DFT results

| crystal | system | theory | remark | C_Q(¹⁷O) [MHz] | η (EFG) |
|---|---|---|---|---|---|
| amorphous-phase InGaZnO4 | O atom (neighbours Ga at 1.81 Å (which has 4 O), In at 2.14 Å (5 O), In at 2.60 Å (6 O); 2.55 Å from the defect) at interstitial H (charge -1; as H on metal; nearest metals Ga at 1.6 Å, In at 2.1 Å, In at 2.7 Å, Zn at 3.3 Å and In at 3.4 Å) | LAK on r2SCAN geometries | such values missed their lab check; a learned potential made the glass; usually not the lowest form at this charge | 4.13 | 0.80 |